{"compound": "CoAl3(100) surface", "space_group": "P4_2/mnm", "system": "slab thickness = 9.3 Å", "method": "HSE06", "DOS within ~0.2 eV of EF [states/eV per atom]": 0.364}
{"compound": "TiRh2Al", "space_group": "I4/mmm", "system": "(100) surface, 4.1 Å film", "method": "mBEEF", "DOS within ~0.2 eV of EF [states/eV per atom]": 0.748}
{"compound": "Mg6In2N", "space_group": "Fm-3m", "method": "optB86b-vdW", "DOS within ~0.2 eV of EF [states/eV per atom]": 0.452}
{"compound": "Y2PtTe", "system": "(11-20) film, slab thickness of about 10 Å, surface indexed in the ordered cell", "method": "PBEsol", "DOS within ~0.2 eV of EF [states/eV per atom]": 0.561}
{"compound": "NiZn2Al6(10-10) surface", "space_group": "P-62m", "system": "slab thickness = 11.9 Å", "method": "r2SCAN", "DOS within ~0.2 eV of EF [states/eV per atom]": 0.321}
{"compound": "Pd8Al(001) surface", "space_group": "I4/mmm", "system": "slab thickness = 7.7 Å", "method": "vdW-DF", "DOS within ~0.2 eV of EF [states/eV per atom]": 1.168}
{"compound": "ZrAgAl", "space_group": "P-62m", "method": "HSE06", "DOS within ~0.2 eV of EF [states/eV per atom]": 0.258}
{"compound": "Pd8Si2S(110) surface", "space_group": "C2/m", "system": "slab thickness = 7.6 Å", "method": "TM", "remark": "doubtful: the cells may differ in a second way, such as a distortion that only some of them made, so their differences needn't come from the stated change", "DOS within ~0.2 eV of EF [states/eV per atom]": 0.485}
{"compound": "MgY2CoO6", "space_group": "R-3", "method": "r2SCAN", "remark": "doubtful: the run may have ended in a false, metastable or unconverged electronic or spin state", "DOS within ~0.2 eV of EF [states/eV per atom]": 0.495, "spin polarization near EF [%]": -100, "maximum local spin moment [μB]": 0.751}
{"compound": "In(001) surface", "space_group": "P4_132", "system": "slab thickness = 8.1 Å", "method": "WC", "remark": "doubtful", "DOS within ~0.2 eV of EF [states/eV per atom]": 0.426}
{"compound": "Hf3NbCN2(010) surface", "space_group": "Imm2", "system": "slab thickness = 4.5 Å", "method": "r2SCAN", "DOS within ~0.2 eV of EF [states/eV per atom]": 0.419}
{"compound": "Hf6Al2N(111) surface", "space_group": "Fm-3m", "system": "slab thickness = 10.0 Å", "method": "r2SCAN", "DOS within ~0.2 eV of EF [states/eV per atom]": 0.973}
{"compound": "TaPd2Cu", "space_group": "P4/mmm", "system": "(110) surface, 10.0 Å film", "method": "r2SCAN", "DOS within ~0.2 eV of EF [states/eV per atom]": 0.602}
{"compound": "Ca3Mg4Y2(10-10) surface", "space_group": "P-3m1", "system": "slab thickness = 9.5 Å", "method": "PBEsol", "DOS within ~0.2 eV of EF [states/eV per atom]": 1.237}
{"compound": "La4SnSe3(100) surface", "space_group": "I4/mmm", "system": "slab thickness = 15.4 Å", "method": "HSE06", "DOS within ~0.2 eV of EF [states/eV per atom]": 0.366}
{"compound": "CrRu3(10-10) surface", "space_group": "P6_3/mmc", "system": "slab thickness = 11.5 Å", "method": "PBEsol", "DOS within ~0.2 eV of EF [states/eV per atom]": 1.107}
{"compound": "TaNb9(110) surface", "space_group": "P4/mmm", "system": "slab thickness = 4.6 Å", "method": "HSE12s", "DOS within ~0.2 eV of EF [states/eV per atom]": 0.921}
{"compound": "Mg4Ag5Bi(110) surface", "space_group": "P4/mmm", "system": "slab thickness = 7.1 Å", "method": "HSE06", "DOS within ~0.2 eV of EF [states/eV per atom]": 0.312}
{"compound": "V2NbTa2C5", "space_group": "I4/mmm", "method": "HSE06", "DOS within ~0.2 eV of EF [states/eV per atom]": 0.370}
{"compound": "WIrO4", "space_group": "Cmmm", "method": "LDA", "DOS within ~0.2 eV of EF [states/eV per atom]": 0.274}
{"compound": "Ca4YSe5", "space_group": "I4/mmm", "system": "(100) surface, 8.2 Å film", "method": "r2SCAN", "DOS within ~0.2 eV of EF [states/eV per atom]": 0.252}
{"compound": "CaZr4Zn5(101) surface", "space_group": "P4/mmm", "system": "slab thickness = 6.6 Å", "method": "GAM", "DOS within ~0.2 eV of EF [states/eV per atom]": 1.292}
{"compound": "Nb4Mo3Cr(110) surface", "space_group": "P4/mmm", "system": "slab thickness = 9.0 Å", "method": "SOGGA", "remark": "doubtful", "DOS within ~0.2 eV of EF [states/eV per atom]": 0.892}
{"compound": "NbPdZn2", "system": "(110) film, about 8 Å thick (on the ordered crystal's own axes), with Ti for the outermost Nb", "method": "HSE06", "DOS within ~0.2 eV of EF [states/eV per atom]": 0.340, "spin polarization near EF [%]": -0.64, "maximum local spin moment [μB]": 1.444}